1. splitting of surface-bound SiIN(CH3)2 into surface-bound SiN(CH3)2 and one iodine adatom on the silicon/titanium-terminated (131) face of C54 TiSi2 (a-axis shortest, c-axis longest): harmonic transition-state theory on RPBE//rev-vdW-DF2 (remark: a bond is so stretched that an adsorbate may be little more than its pieces; the barrier may be far too high, as the path may not begin at the reactant's lowest pose; the path may not begin at the reactant's pose; the saddle is mainly another motion than the bond's breaking) log10 of the forward rate constant in s⁻¹ (200 °C) -1.4, log10 of the forward rate constant in s⁻¹ (300 °C) 1.0, log10 of the forward rate constant in s⁻¹ (400 °C) 2.7
2. the reaction CH2CCCHCHC* + O* → CHCCCHCHC* + OH* on Rh(211): harmonic transition-state theory on RPBE//rev-vdW-DF2 log10 of the forward rate constant in s⁻¹ (200 °C, per site at unit coverages) 0.3, log10 of the forward rate constant in s⁻¹ (300 °C, per site at unit coverages) 2.5, log10 of the forward rate constant in s⁻¹ (400 °C, per site at unit coverages) 4.2, log10 of the backward rate constant in s⁻¹ (300 °C, per site at unit coverages) -0.8
3. decomposition of adsorbed SiN(C(CH3)(NCH3))(CH3) to adsorbed Me-amd and an adsorbed silicon atom on Ir(111), Me-amd: N,N'-dimethylacetamidinate: harmonic transition-state theory on rev-vdW-DF2 (remark: this method missed its lab check on barriers) log10 of the forward rate constant in s⁻¹ (200 °C) 11.6, log10 of the forward rate constant in s⁻¹ (300 °C) 11.8, log10 of the forward rate constant in s⁻¹ (400 °C) 11.9, log10 of the backward rate constant in s⁻¹ (300 °C, per site at unit coverages) 8.5
4. the reaction cyclo[C(CH2CH2)CHCHCHCH]* + O* → cyclo[C(CHCH2)CHCHCHCH]* + OH* on Ru(10-11): harmonic transition-state theory on RPBE//rev-vdW-DF2 (remark: only an estimate, as no saddle converged) log10 of the forward rate constant in s⁻¹ (200 °C, per site at unit coverages) 1.4, log10 of the forward rate constant in s⁻¹ (300 °C, per site at unit coverages) 3.4, log10 of the forward rate constant in s⁻¹ (400 °C, per site at unit coverages) 4.9, log10 of the backward rate constant in s⁻¹ (300 °C, per site at unit coverages) 2.4
5. the reaction Al(CH3)2I* → Al(CH3)I* + CH3* on Mo(111): harmonic transition-state theory on rev-vdW-DF2 (remark: this method missed its lab check on barriers) log10 of the forward rate constant in s⁻¹ (200 °C) 7.6, log10 of the forward rate constant in s⁻¹ (300 °C) 8.4, log10 of the forward rate constant in s⁻¹ (400 °C) 9.0, log10 of the backward rate constant in s⁻¹ (300 °C, per site at unit coverages) 8.6, log10 of the reaction probability per collision from the gas (300 °C) 0.0
6. CH2OH* → CH2* + OH* on Ni-terminated δ-Ni2Si(100) (b < a < c): harmonic transition-state theory on rev-vdW-DF2 (remark: this method missed its lab check on barriers) log10 of the forward rate constant in s⁻¹ (200 °C) 8.2, log10 of the forward rate constant in s⁻¹ (300 °C) 9.1, log10 of the forward rate constant in s⁻¹ (400 °C) 9.8, log10 of the backward rate constant in s⁻¹ (300 °C, per site at unit coverages) 2.3
7. dissociation of adsorbed CH3N(CH3)CH2CHN(CH3)CH3 into CH3N(CH3)CH2CHN(CH2)CH3* and H* on Si-terminated NiSi2(111): harmonic transition-state theory on RPBE//rev-vdW-DF2 log10 of the forward rate constant in s⁻¹ (200 °C) 2.4, log10 of the forward rate constant in s⁻¹ (300 °C) 4.2, log10 of the forward rate constant in s⁻¹ (400 °C) 5.5, log10 of the backward rate constant in s⁻¹ (300 °C, per site at unit coverages) 4.2
8. the reaction CHCC* → CH* + C2* on Al-terminated θ-CuAl2(001): harmonic transition-state theory on rev-vdW-DF2 (remark: this method missed its lab check on barriers; the surface itself rearranges) log10 of the forward rate constant in s⁻¹ (200 °C) -0.1, log10 of the forward rate constant in s⁻¹ (300 °C) 2.2, log10 of the forward rate constant in s⁻¹ (400 °C) 3.8